Relaxed structures from a DFT study of these cases:
- WCl5 adsorbed on a full inhibitor layer of butanethiol (bound by BuSH → C4H9S* + ½ H2; 6.1 per nm²) on bare W(110)
- the reaction [C4H9S]* + WCl5 → Cl* + [C4H9S]WCl4 at a full inhibitor layer of butanethiol (bound by BuSH → C4H9S* + ½ H2; 6.1 per nm²) on bare W(110)
- the reaction WCl5 → WCl4* + Cl* at a full inhibitor layer of butanethiol (bound by BuSH → C4H9S* + ½ H2; 6.1 per nm²) on bare W(110)
- WCl5 adsorbed on a full inhibitor layer of butanethiol (bound by BuSH → C4H9S* + ½ H2; 6.1 per nm²), less one molecule per cell, on bare W(110)
- the reaction [C4H9S]* + WCl5 → Cl* + [C4H9S]WCl4* at a full inhibitor layer of butanethiol (bound by BuSH → C4H9S* + ½ H2; 6.1 per nm²), less one molecule per cell, on bare W(110)
- the reaction WCl5 → WCl5* (between the inhibitors) at a full inhibitor layer of butanethiol (bound by BuSH → C4H9S* + ½ H2; 6.1 per nm²), less one molecule per cell, on bare W(110)

They can include metastable forms and reference structures, such as a clean host or a free molecule. Learned potentials proposed many of the starting structures, and made any amorphous part.

A slab (C36H81S9W84), relaxed in r2SCAN+rVV10 with the first 42 atoms held:
210
Lattice="12.9382 0 0 -5.9863 11.47 0 0 0 27.5" pbc="T T F"
W 3.862 0.273 6
W 11.586 0.819 6
W 6.373 1.365 6
W 1.159 1.912 6
W 8.883 2.458 6
W 3.669 3.004 6
W -1.545 3.55 6
W 6.179 4.096 6
W 0.965 4.643 6
W 8.69 5.189 6
W 3.476 5.735 6
W -1.738 6.281 6
W 5.986 6.827 6
W 0.772 7.374 6
W 8.497 7.92 6
W 3.283 8.466 6
W -1.931 9.012 6
W 5.793 9.558 6
W 0.579 10.104 6
W -4.635 10.651 6
W 3.09 11.197 6
W 0 0 8.235
W 7.724 0.546 8.235
W 2.51 1.092 8.235
W 10.235 1.639 8.235
W 5.021 2.185 8.235
W -0.193 2.731 8.235
W 7.531 3.277 8.235
W 2.317 3.823 8.235
W 10.042 4.37 8.235
W 4.828 4.916 8.235
W -0.386 5.462 8.235
W 7.338 6.008 8.235
W 2.124 6.554 8.235
W -3.09 7.101 8.235
W 4.635 7.647 8.235
W -0.579 8.193 8.235
W 7.145 8.739 8.235
W 1.931 9.285 8.235
W -3.283 9.832 8.235
W 4.441 10.378 8.235
W -0.772 10.924 8.235
W 3.86 0.266 10.447
W 8.87 2.467 10.448
W 11.58 0.818 10.485
W 6.377 1.351 10.454
W 1.154 1.912 10.497
W 3.674 2.987 10.454
W -1.554 3.542 10.481
W 6.172 4.098 10.457
W 0.959 4.641 10.484
W 8.694 5.207 10.487
W 3.467 5.706 10.487
W -1.745 6.288 10.45
W 5.982 6.833 10.461
W 0.781 7.374 10.483
W 8.487 7.922 10.47
W 3.291 8.451 10.46
W -1.931 8.994 10.481
W 5.789 9.593 10.469
W 0.586 10.091 10.472
W -4.628 10.644 10.46
W 3.095 11.205 10.494
W 7.723 0.538 12.621
W 5.029 2.152 12.627
W -0.169 2.73 12.618
W 7.531 3.252 12.634
W 10.072 4.365 12.641
W 4.861 4.942 12.634
W -0.432 5.422 12.63
W 4.619 7.607 12.619
W 7.118 8.719 12.61
W -3.257 9.869 12.631
W 4.399 10.283 12.647
W 2.509 1.095 12.65
W 10.199 1.629 12.747
W 7.29 5.942 12.663
W 2.155 6.616 12.659
W -0.588 8.208 12.665
W 1.911 9.263 12.716
W -0.777 10.928 12.664
W 2.353 3.758 12.773
W -3.07 7.096 12.806
W -5.941 11.46 12.781
S 11.233 0.23 14.408
S 1.234 5.203 14.373
S 8.017 7.443 14.399
S 9.082 3.064 14.501
S 4.157 3.416 14.493
S 0.832 10.604 14.486
S -4.186 11.142 14.542
S -1.457 7.186 14.698
H 7.226 1.157 15.739
H 5.948 4.403 15.729
H 3.447 0.856 15.828
H 9.213 5.104 15.757
H 1.881 1.687 15.855
C 4.876 4.356 15.938
H 4.474 5.373 15.909
C 7.351 0.102 16.002
C 2.373 0.719 15.983
C 9.496 4.081 16.014
H -2.473 8.986 15.983
H -0.71 9.078 15.975
H 10.583 4.035 16.113
C -1.557 8.407 16.104
H 2.424 11.33 16.116
C 11.358 0.754 16.175
H -0.621 1.278 16.231
C 1.434 5.49 16.176
C 8.175 7.745 16.208
H 10.555 1.486 16.279
H 1.261 6.561 16.319
H -4.563 8.819 16.258
H 2.494 5.325 16.368
H 9.071 7.205 16.514
H 6.063 7.828 16.709
H 0.668 3.557 16.751
H -0.497 4.874 16.875
H 7.693 3.537 17.049
C 0.554 4.611 17.038
H 6.843 6.292 17.062
C 6.992 7.376 17.072
H 6.06 10.4 17.096
H 4.319 10.542 17.051
H -0.5 11.364 17.058
H 5.044 2.645 17.222
C 4.541 3.621 17.22
C 8.773 3.557 17.237
C 5.239 11.119 17.196
C 0.569 11.175 17.229
C 2.057 0.066 17.312
H 3.466 3.412 17.252
H 9.066 2.519 17.426
H -2.085 6.744 17.381
C -1.47 7.654 17.423
H 0.712 10.102 17.403
H -3.389 10.588 17.386
H -4.996 11.295 17.368
H -0.438 7.317 17.568
S 2.793 8.239 17.784
H 6.966 1.548 18.276
H 8.626 5.395 18.345
H 3.502 1.204 18.421
H 1.902 1.908 18.414
C 4.941 4.435 18.442
H 6.014 4.647 18.386
H 4.439 5.409 18.398
H -2.908 8.878 18.447
C 7.03 0.47 18.463
C 2.439 0.955 18.491
C 9.075 4.404 18.47
H 10.156 4.566 18.528
C 0.929 4.792 18.508
C 7.297 7.866 18.493
H 7.353 8.961 18.469
H 8.092 0.242 18.62
C 11.219 0.282 18.589
H 10.4 1.011 18.63
H 1.976 4.499 18.635
C -1.903 8.485 18.626
H 12.139 0.863 18.731
H -1.245 9.353 18.726
H 0.899 5.857 18.753
H 8.298 7.527 18.784
H -0.019 2.954 19.184
H 5.266 7.636 19.181
H 0.996 8.038 19.384
C 0.049 4.008 19.469
H -0.967 4.408 19.49
C 6.279 7.419 19.528
C 2.069 8.261 19.457
H 4.231 10.07 19.502
H 5.182 0.356 19.598
C 6.243 0.124 19.72
H 7.508 3.594 19.742
H 6.354 6.346 19.713
C 5.07 10.738 19.711
C 2.149 0.303 19.835
H 5.147 2.778 19.834
C 4.63 3.738 19.759
C 8.586 3.768 19.765
H -2.62 6.845 19.85
H 5.961 10.116 19.807
H 1.087 0.062 19.937
H 9.071 2.803 19.932
H 3.559 3.542 19.861
C -1.907 7.673 19.914
H 2.131 9.275 19.87
H -3.275 10.842 19.946
H 2.839 6.318 19.97
H 0.339 10.531 19.954
H -0.922 7.243 20.109
C 2.711 7.295 20.449
H 0.44 4.053 20.488
H 6.44 7.928 20.481
H 6.61 0.683 20.584
H 4.932 4.353 20.61
H 8.801 4.406 20.626
H 2.424 0.959 20.663
H 3.718 7.645 20.693
H 4.905 11.235 20.67
H -2.181 8.284 20.777
H 0.906 6.756 21.49
C 1.909 7.127 21.735
H 1.762 8.106 22.207
H 2.705 5.184 22.265
C 2.578 6.173 22.715
H 3.572 6.533 22.993
H 1.998 6.051 23.632

A slab (C36Cl5H81S9W85, net moment 2.1 μB), relaxed in r2SCAN+rVV10 with the first 42 atoms held:
216
Lattice="12.9382 0 0 -5.9863 11.47 0 0 0 32.5" pbc="T T F"
W 3.862 0.273 6
W 11.586 0.819 6
W 6.373 1.365 6
W 1.159 1.912 6
W 8.883 2.458 6
W 3.669 3.004 6
W -1.545 3.55 6
W 6.179 4.096 6
W 0.965 4.643 6
W 8.69 5.189 6
W 3.476 5.735 6
W -1.738 6.281 6
W 5.986 6.827 6
W 0.772 7.374 6
W 8.497 7.92 6
W 3.283 8.466 6
W -1.931 9.012 6
W 5.793 9.558 6
W 0.579 10.104 6
W -4.635 10.651 6
W 3.09 11.197 6
W 0 0 8.235
W 7.724 0.546 8.235
W 2.51 1.092 8.235
W 10.235 1.639 8.235
W 5.021 2.185 8.235
W -0.193 2.731 8.235
W 7.531 3.277 8.235
W 2.317 3.823 8.235
W 10.042 4.37 8.235
W 4.828 4.916 8.235
W -0.386 5.462 8.235
W 7.338 6.008 8.235
W 2.124 6.554 8.235
W -3.09 7.101 8.235
W 4.635 7.647 8.235
W -0.579 8.193 8.235
W 7.145 8.739 8.235
W 1.931 9.285 8.235
W -3.283 9.832 8.235
W 4.441 10.378 8.235
W -0.772 10.924 8.235
W 3.855 0.26 10.441
W 6.376 1.351 10.447
W 3.673 2.98 10.444
W 6.17 4.096 10.449
W -1.744 6.287 10.44
W 11.596 0.814 10.506
W 1.162 1.918 10.495
W 8.876 2.458 10.455
W -1.553 3.539 10.487
W 0.964 4.643 10.474
W 8.691 5.211 10.476
W 3.47 5.722 10.491
W 5.991 6.834 10.453
W 0.787 7.373 10.49
W 8.486 7.922 10.475
W 3.284 8.468 10.5
W -1.932 8.986 10.464
W 5.784 9.576 10.475
W 0.584 10.094 10.47
W -4.636 10.63 10.465
W 3.102 11.207 10.497
W 7.727 0.541 12.612
W 2.534 1.073 12.646
W 5.025 2.156 12.617
W 7.511 3.259 12.625
W 10.028 4.4 12.615
W 4.857 4.914 12.622
W -0.465 5.436 12.617
W 7.282 5.941 12.636
W 4.638 7.636 12.627
W -0.592 8.212 12.649
W -3.267 9.862 12.633
W -0.788 10.911 12.634
W -0.152 2.765 12.652
W 2.381 3.747 12.742
W 2.087 6.502 12.668
W 7.103 8.732 12.662
W 1.889 9.275 12.73
W 4.429 10.404 12.704
W 6.968 11.423 12.71
W 10.163 1.66 12.769
W -3.098 7.103 12.797
S 1.101 4.943 14.437
S 8.022 7.34 14.442
S 12.003 1.377 14.451
S 9.068 3.07 14.481
S 4.202 3.415 14.528
S 0.699 10.847 14.541
Cl 3.108 7.767 14.563
S -4.023 11.101 14.577
S -1.439 7.177 14.665
Cl 3.911 10.675 15.272
H 6.692 1.62 15.426
H 6.106 4.179 15.77
C 6.952 0.664 15.888
H 0.853 1.862 15.908
H -0.358 3.144 15.944
H 9.395 4.974 15.89
H 4.79 5.356 15.9
H -0.635 9.056 15.936
H -2.049 11.199 15.89
H 3.04 1.252 16.025
C -0.215 2.068 16.02
C 9.675 3.931 16.017
H 10.763 3.865 15.989
C 5.036 4.293 15.967
C 2.954 0.162 16.069
H 8.025 0.629 16.066
C 1.6 5.643 16.101
H 2.689 5.649 16.079
H 1.249 6.674 16.076
C -1.457 8.361 16.109
H -2.395 8.911 16.068
H -3.482 6.847 16.238
C 8.471 7.302 16.248
H -4.356 8.361 16.471
Cl 6.356 9.473 16.659
H 5.161 0.772 17.052
H 6.528 6.869 17.114
C 6.165 0.37 17.152
H 9.221 2.21 17.212
H 4.802 2.585 17.231
C 9.068 3.293 17.245
H 7.983 3.434 17.227
H 1.385 3.849 17.248
H 7.69 5.555 17.231
H 12.228 0.392 17.263
C 12.134 1.477 17.282
H 11.065 1.681 17.327
C 4.593 3.656 17.269
H -0.014 4.916 17.314
C 1.082 4.897 17.302
C 7.581 6.64 17.281
Cl 1.801 9.023 17.299
W 4.138 9.327 17.33
H -3.748 10.062 17.349
H 0.076 10.763 17.275
H 1.281 0.034 17.412
H 3.507 3.75 17.374
H -1.94 6.724 17.443
H -0.252 7.173 17.413
C -1.261 7.585 17.4
C -3.675 11.153 17.357
H 7.928 0.82 18.26
C 6.855 0.947 18.388
H 0.971 1.881 18.428
H 6.677 2.023 18.441
H 6.361 4.139 18.385
C -0.108 2.054 18.514
H -0.23 3.135 18.508
H 10.738 3.701 18.528
C 9.654 3.848 18.54
C 5.28 4.277 18.477
H 5.115 5.355 18.465
H 2.727 5.5 18.547
H -1.892 11.191 18.532
C 3.084 0.118 18.598
H 3.186 1.21 18.606
H 9.5 4.931 18.575
C 1.634 5.526 18.584
H 1.384 6.591 18.601
C 8.036 7.184 18.647
C -1.461 8.446 18.639
H -2.46 8.886 18.606
H -0.753 9.278 18.614
H 9.13 7.185 18.663
H 7.729 8.234 18.694
S 4.493 7.758 18.95
Cl 3.948 10.98 18.918
C 6.479 0.289 19.709
H 0.69 10.685 19.661
C -0.605 1.523 19.85
H 9.227 2.109 19.76
C 9.063 3.188 19.78
H 7.984 3.344 19.843
C 4.803 3.706 19.803
H 12.371 0.435 19.893
H 4.965 2.628 19.859
H 1.457 3.808 19.907
H 3.736 3.889 19.947
H 0.06 4.884 19.945
C 1.15 4.855 19.862
H 7.871 5.419 19.913
H 6.455 6.463 19.948
C 7.541 6.456 19.889
C -1.284 7.673 19.937
H -3.668 10.033 19.906
C -3.536 11.118 19.9
H 5.43 0.429 19.975
H 11.299 1.811 20.028
H -1.927 6.787 19.964
H 1.471 0.096 20.052
H -0.251 7.338 20.055
H 2.194 9.08 20.219
H 7.084 0.697 20.523
H 5.333 4.167 20.64
H 0 1.925 20.666
H 9.512 3.586 20.693
H 1.561 5.355 20.742
C 4.136 8.294 20.67
H 7.93 6.946 20.785
H -1.531 8.292 20.802
H 4.656 9.241 20.823
H -2.911 11.38 20.757
H 2.171 7.455 20.88
C 2.655 8.432 20.969
H 4.598 7.534 21.305
H 0.408 9.727 21.975
C 2.414 9.005 22.362
H 2.871 9.999 22.418
H 0.464 8.111 22.675
C 0.932 9.098 22.698
H 2.926 8.388 23.108
H 0.771 9.522 23.691

A slab (C32ClH72S8W84), relaxed in r2SCAN+rVV10 with the first 42 atoms held:
197
Lattice="12.9382 0 0 -5.9863 11.47 0 0 0 32.5" pbc="T T F"
W 3.862 0.273 6
W 11.586 0.819 6
W 6.373 1.365 6
W 1.159 1.912 6
W 8.883 2.458 6
W 3.669 3.004 6
W -1.545 3.55 6
W 6.179 4.096 6
W 0.965 4.643 6
W 8.69 5.189 6
W 3.476 5.735 6
W -1.738 6.281 6
W 5.986 6.827 6
W 0.772 7.374 6
W 8.497 7.92 6
W 3.283 8.466 6
W -1.931 9.012 6
W 5.793 9.558 6
W 0.579 10.104 6
W -4.635 10.651 6
W 3.09 11.197 6
W 0 0 8.235
W 7.724 0.546 8.235
W 2.51 1.092 8.235
W 10.235 1.639 8.235
W 5.021 2.185 8.235
W -0.193 2.731 8.235
W 7.531 3.277 8.235
W 2.317 3.823 8.235
W 10.042 4.37 8.235
W 4.828 4.916 8.235
W -0.386 5.462 8.235
W 7.338 6.008 8.235
W 2.124 6.554 8.235
W -3.09 7.101 8.235
W 4.635 7.647 8.235
W -0.579 8.193 8.235
W 7.145 8.739 8.235
W 1.931 9.285 8.235
W -3.283 9.832 8.235
W 4.441 10.378 8.235
W -0.772 10.924 8.235
W 3.864 0.265 10.442
W 8.871 2.47 10.444
W 3.685 2.98 10.44
W -1.766 6.3 10.428
W 11.598 0.844 10.488
W 6.388 1.35 10.458
W 1.154 1.912 10.525
W -1.539 3.551 10.489
W 6.176 4.093 10.459
W 0.962 4.642 10.485
W 8.691 5.204 10.489
W 3.466 5.721 10.503
W 5.983 6.835 10.472
W 0.78 7.369 10.478
W 8.484 7.923 10.47
W 3.278 8.446 10.484
W -1.932 8.995 10.469
W 5.775 9.579 10.464
W 0.588 10.085 10.48
W -4.635 10.636 10.455
W 3.095 11.2 10.467
W 7.778 0.537 12.643
W 2.544 1.06 12.636
W 10.234 1.598 12.616
W 5.057 2.14 12.625
W 4.895 4.906 12.626
W -0.51 5.499 12.565
W 7.281 5.942 12.649
W 7.076 8.73 12.647
W -3.243 9.863 12.608
W 4.437 10.323 12.595
W 7.573 3.233 12.675
W 2.466 3.711 12.72
W 10.027 4.378 12.661
W 2.096 6.529 12.707
W 4.599 7.635 12.69
W -0.596 8.222 12.658
W 1.902 9.281 12.67
W -0.764 10.929 12.668
W -0.114 2.837 12.787
W -3.096 7.114 12.817
W -5.942 11.428 12.76
S 0.945 4.728 14.275
S 11.819 1.309 14.367
S 7.987 7.43 14.401
S 4.202 3.423 14.498
S 0.807 10.693 14.522
S -4.218 11.02 14.526
S 9.008 3.317 14.678
S -1.48 7.246 14.713
Cl 3.314 7.261 14.858
H 4.11 10.942 15.547
H 6.731 1.365 15.645
H 3.409 0.787 15.794
H 1.836 1.603 15.807
H 8.004 5.197 15.828
C 2.336 0.639 15.939
H 5.929 4.256 15.917
H -0.999 9.319 15.862
C 7.084 0.386 15.983
C 4.842 4.255 16.036
H 4.48 5.285 16.004
H -2.699 8.892 16.015
H 5.652 10.266 16.027
H 8.166 0.439 16.125
C 11.528 0.941 16.142
C 8.836 4.54 16.077
C 1.034 5.017 16.095
H 9.759 5.129 16.09
C -1.686 8.501 16.076
H 0.753 6.066 16.205
C 8.013 7.776 16.217
H 8.22 8.848 16.252
C 4.919 11.039 16.286
H 2.086 4.896 16.356
H 10.853 1.735 16.474
H -0.907 4.211 16.506
H 5.871 7.858 16.452
H 0.402 3.05 16.64
H 8.868 7.232 16.625
H -0.455 1.035 16.66
C 0.124 4.086 16.86
C 6.743 7.462 16.982
H 2.662 9.646 16.981
H 6.598 6.38 17.053
H -0.711 11.43 17.067
H 3.303 3.354 17.239
C 0.374 11.359 17.222
H 4.835 2.513 17.289
C 4.387 3.512 17.276
H -3.42 10.506 17.339
H -5.041 11.16 17.279
C -3.981 11.441 17.26
H 7.629 3.318 17.36
C 8.613 3.8 17.382
H -1.829 6.823 17.418
C -1.381 7.826 17.403
H 0.59 10.295 17.375
H 9.337 2.979 17.471
H -0.297 7.669 17.482
H 4.031 8.677 17.457
C 3.463 9.57 17.72
C 4.346 10.81 17.681
H 9.748 0.221 17.969
H 6.756 9.171 18.283
H 6.466 1.707 18.379
H 1.815 1.812 18.36
C 0.202 4.33 18.365
C 6.872 8.086 18.379
H 5.155 10.733 18.417
C 6.757 0.657 18.482
C 2.318 0.844 18.469
H 3.389 1.066 18.486
C 4.746 4.282 18.54
H 5.825 4.468 18.549
H 4.273 5.269 18.49
H 8.019 5.527 18.529
H 7.848 0.661 18.567
C 8.725 4.695 18.613
H 9.723 5.15 18.634
H -0.108 5.358 18.581
C -1.868 8.603 18.62
H -2.96 8.679 18.578
H -1.49 9.629 18.575
H 1.247 4.253 18.69
H 7.896 7.93 18.74
H 3.018 9.417 18.706
H -1.7 3.404 18.824
H -0.324 2.321 19.005
H 4.873 7.593 19.091
C -0.66 3.351 19.151
C 5.909 7.543 19.426
H 5.065 0.098 19.734
H 6.132 6.5 19.658
C 6.158 0.079 19.758
C 1.902 0.189 19.779
C 4.336 3.579 19.827
H -5.161 11.462 19.792
H 4.823 2.605 19.921
H 3.257 3.41 19.858
H 7.461 3.524 19.933
C 8.472 3.937 19.911
C -1.449 7.953 19.931
H 0.477 10.508 19.895
H -3.574 10.703 19.918
H 9.168 3.1 20.018
H -1.852 6.94 20.011
H -0.359 7.88 19.999
H -0.634 3.563 20.222
H 5.987 8.113 20.355
H 6.48 0.641 20.637
H 2.136 0.823 20.637
H 4.605 4.172 20.704
H 8.589 4.583 20.784
H -1.799 8.522 20.795

A molecule (C4Cl4H9SW, net moment 1 μB), relaxed in r2SCAN+rVV10:
19
C4Cl4H9SW
C -1.201 -1.463 2.424
C -0.498 -0.194 1.962
C -0.625 0.015 0.455
C 0.074 1.29 0.014
S -0.073 1.579 -1.789
H -1.094 -1.606 3.5
H -2.268 -1.425 2.196
H -0.787 -2.342 1.926
H 0.564 -0.24 2.225
H -0.911 0.673 2.487
H -0.187 -0.837 -0.071
H -1.682 0.057 0.172
H 1.129 1.287 0.279
H -0.4 2.172 0.453
W 1.358 0.397 -3.031
Cl 0.6 -1.661 -3.547
Cl 2.469 -0.495 -1.192
Cl 3.234 1.525 -3.57
Cl 0.297 1.268 -4.894

A slab (C36Cl5H81S9W85, net moment 2.1 μB), relaxed in r2SCAN+rVV10 with the first 42 atoms held:
216
Lattice="12.9382 0 0 -5.9863 11.47 0 0 0 32.5" pbc="T T F"
W 3.862 0.273 6
W 11.586 0.819 6
W 6.373 1.365 6
W 1.159 1.912 6
W 8.883 2.458 6
W 3.669 3.004 6
W -1.545 3.55 6
W 6.179 4.096 6
W 0.965 4.643 6
W 8.69 5.189 6
W 3.476 5.735 6
W -1.738 6.281 6
W 5.986 6.827 6
W 0.772 7.374 6
W 8.497 7.92 6
W 3.283 8.466 6
W -1.931 9.012 6
W 5.793 9.558 6
W 0.579 10.104 6
W -4.635 10.651 6
W 3.09 11.197 6
W 0 0 8.235
W 7.724 0.546 8.235
W 2.51 1.092 8.235
W 10.235 1.639 8.235
W 5.021 2.185 8.235
W -0.193 2.731 8.235
W 7.531 3.277 8.235
W 2.317 3.823 8.235
W 10.042 4.37 8.235
W 4.828 4.916 8.235
W -0.386 5.462 8.235
W 7.338 6.008 8.235
W 2.124 6.554 8.235
W -3.09 7.101 8.235
W 4.635 7.647 8.235
W -0.579 8.193 8.235
W 7.145 8.739 8.235
W 1.931 9.285 8.235
W -3.283 9.832 8.235
W 4.441 10.378 8.235
W -0.772 10.924 8.235
W 3.856 0.262 10.441
W 6.376 1.352 10.448
W 3.672 2.983 10.447
W 6.168 4.098 10.449
W -1.747 6.288 10.44
W 11.591 0.817 10.503
W 1.161 1.91 10.502
W 8.872 2.459 10.451
W -1.554 3.538 10.483
W 0.962 4.641 10.468
W 8.691 5.21 10.478
W 3.467 5.721 10.49
W 5.991 6.836 10.453
W 0.788 7.374 10.487
W 8.486 7.919 10.477
W 3.286 8.466 10.498
W -1.929 8.984 10.462
W 5.788 9.582 10.484
W 0.585 10.093 10.471
W -4.638 10.628 10.463
W 3.101 11.205 10.497
W 7.734 0.541 12.607
W 2.537 1.07 12.631
W 5.028 2.154 12.62
W -0.153 2.759 12.646
W 7.513 3.258 12.625
W 10.031 4.405 12.618
W 4.859 4.917 12.618
W -0.458 5.43 12.602
W 7.281 5.943 12.64
W 4.639 7.637 12.628
W -3.255 9.852 12.613
W -0.784 10.914 12.638
W 2.079 6.502 12.66
W -0.595 8.207 12.651
W 7.108 8.72 12.67
W 1.889 9.275 12.735
W 4.446 10.401 12.697
W 10.163 1.655 12.761
W 2.377 3.749 12.754
W -3.097 7.101 12.817
W -5.94 11.42 12.761
S 11.963 1.393 14.444
S 1.072 4.96 14.437
S 9.064 3.098 14.479
S 4.197 3.438 14.508
S 8.004 7.336 14.463
Cl 3.082 7.746 14.544
S 0.736 10.799 14.518
S -4.121 11.025 14.54
S -1.463 7.245 14.705
Cl 4.004 10.579 15.268
H 6.923 1.551 15.441
H 3.8 0.099 15.763
H 2.702 1.484 15.801
H 6.032 4.208 15.834
C 2.771 0.402 15.948
C 7.048 0.565 15.896
H -0.533 3.221 15.893
H 9.208 4.985 15.923
H 4.709 5.385 15.902
H -0.812 9.23 15.892
H 0.725 1.993 15.962
C -0.353 2.155 16.017
C 4.954 4.322 15.983
H 1.172 6.728 16.037
H -2.56 8.99 15.994
H 10.618 3.943 16.108
C 9.529 3.956 16.064
C 1.516 5.696 16.099
H 2.605 5.693 16.129
C -1.595 8.494 16.078
H 8.093 0.408 16.151
H -3.547 6.862 16.302
C 8.403 7.314 16.286
H 8.501 8.375 16.507
H 5.16 0.771 16.849
Cl 6.42 9.602 17.021
C 6.13 0.337 17.079
H 9.046 2.205 17.204
H 4.65 2.606 17.215
H 7.8 3.422 17.216
H -0.166 5.022 17.239
H 7.542 5.565 17.21
H 6.453 6.944 17.165
H -0.007 10.738 17.214
H 1.163 0.134 17.345
H 12.093 0.498 17.28
C 11.972 1.579 17.275
H 10.899 1.762 17.287
C 8.885 3.285 17.258
C 4.449 3.679 17.258
H 3.36 3.782 17.311
H 1.214 3.926 17.267
C 0.929 4.979 17.285
C 7.494 6.651 17.304
Cl 1.792 9.045 17.323
C -3.751 11.42 17.291
C -1.372 7.794 17.41
W 4.13 9.458 17.426
H -3.64 10.336 17.378
H -1.969 6.876 17.476
H -0.33 7.479 17.462
H 7.786 0.938 18.286
H 3.999 0.489 18.397
C 6.702 0.931 18.372
H 2.761 1.711 18.41
H 0.779 2.055 18.423
C 2.923 0.63 18.471
H 6.399 1.975 18.464
C -0.303 2.189 18.509
H -0.463 3.265 18.496
H 6.166 4.16 18.452
C 5.079 4.277 18.508
H 4.897 5.355 18.523
H 1.221 6.702 18.522
H -1.16 9.638 18.493
H 10.524 3.669 18.581
C 9.441 3.818 18.575
H 9.292 4.9 18.619
H 2.509 5.545 18.631
C 1.418 5.63 18.58
C -1.685 8.687 18.603
H -2.752 8.921 18.599
H 9.092 6.994 18.699
C 8.003 7.108 18.686
H 7.81 8.181 18.767
S 4.371 7.835 19.004
Cl 3.813 11.097 18.988
H 0.748 10.613 19.582
C 6.37 0.171 19.652
C 2.442 0.109 19.817
H 9.029 2.081 19.807
H 4.776 2.582 19.84
C 8.835 3.154 19.806
H 7.751 3.281 19.842
C 4.565 3.653 19.797
H -0.302 5.078 19.788
C 0.79 5.057 19.843
H 5.302 0.139 19.873
H 1.357 0.159 19.898
H 12.246 0.56 19.898
C -0.764 1.647 19.853
H 3.482 3.778 19.89
H 7.627 5.335 19.896
C 7.43 6.404 19.908
C -1.308 8.052 19.933
H 1.093 4.022 20.014
H 6.354 6.548 19.981
H -0.234 7.856 19.978
H 2.172 8.01 19.953
H -3.254 10.537 19.961
H 11.137 1.905 20.055
H -1.826 7.099 20.078
C 3.18 8.062 20.372
H 6.867 0.64 20.505
H 2.867 0.69 20.64
H -0.152 2.066 20.656
H 9.252 3.576 20.723
H 5.027 4.122 20.669
H 1.081 5.637 20.719
H 3.327 9.079 20.746
H 7.884 6.813 20.814
H -1.563 8.703 20.772
H 3.273 6.022 21.043
C 3.403 7.026 21.459
H 4.439 7.08 21.812
H 1.421 7.265 22.269
C 2.453 7.223 22.637
H 2.648 8.197 23.097
H 2.349 5.143 23.236
C 2.587 6.116 23.674
H 3.608 6.063 24.058
H 1.918 6.275 24.521
